Formula & Symmetry & Functional & Remark & Volume [Å³/atom] \\
\hline
SrFeRhP$_{2}$ & I$\bar{4}$m2 & HSE06 hybrid DFT & - & 17 \\
FeCo$_{2}$Ni & R3m & r2SCAN meta-GGA & - & 11 \\
Zn$_{4}$SbPN$_{6}$ & Cm & WC & - & 12 \\
CuCd$_{2}$InSe$_{4}$ & Cm & r2SCAN meta-GGA & - & 27 \\
GdFeO3-type bismuth manganese trioxide & - & CHGNet 0.3.0 (machine-learned potential) & doubtful: it relaxed to a cell whose proportions differ from the given one's by over 8% & 13 \\
Nb2FeNiSn2 & I-42d & vdW-DF3-opt2 & - & 17 \\
NbNi & P4/nmm & HSE06 hybrid DFT & - & 14 \\
MgGaAlS$_{3}$Te & P1 & PET-OMat-S (machine-learned potential) & - & 25 \\
AuCuSn2 & R-3 & PET-MAD-S 1.6 (machine-learned potential) & - & 21 \\
Cd$_{4}$ZnHg$_{3}$Se$_{4}$Te$_{4}$ & Cm & MACE-MPA-0+D3(BJ) (machine-learned potential) & - & 31 \\
RhAg$_{8}$ & I4/mmm & DFT (PBEsol) & - & 16 \\
PtSnS$_{4}$ & C2/m & rev-vdW-DF2 & - & 21 \\